Computed values

Rb2AuH (R-3m), at the lattice parameters of Cs2AuH
functional: HSE
mean nearest-neighbor separation: 3.403 Å
average nearest-neighbor distance at the 6-coordinate Rb site: 3.475 Å